| Compound | Space group | System | Method | Density of states within about 0.2 eV of the Fermi level [states/eV per atom] |
|---|---|---|---|---|
| LaPdAuAg(11-20) surface | R3m, No. 160 | 6.9 Å film | GGA-PBEsol | 0.494 |
| Mg<sub>4</sub>SnSb(1 0 1) surface | P4/mmm, No. 123 | 15.7 Å film | GGA-PBEsol | 0.435 |
| Mg3Y3AuCu2 | P-62m | (10-10) surface, 19.2 Å film | rev-vdW-DF2 | 0.888 |
| ScMoC2 | P63/mmc | - | r2SCAN+rVV10 | 0.626 |
| Ag<sub>5</sub>BiTe<sub>6</sub>(0 1 0) surface | C2/m, No. 12 | 18.6 Å film | r²SCAN | 0.564 |
| NbRh<sub>5</sub>In<sub>4</sub>(1 1 0) surface | P4/mmm, No. 123 | 8.6 Å film | r²SCAN | 0.646 |
| BaMg<sub>2</sub>AgZn(1 0 0) surface | I4mm, No. 107 | 9.1 Å film | r²SCAN | 0.584 |
| ordered Mg<sub>0.5</sub>Zn<sub>0.5</sub>Sc(1 1 0) surface | Fm-3m, No. 225 | 9.7 Å film | r²SCAN | 0.956 |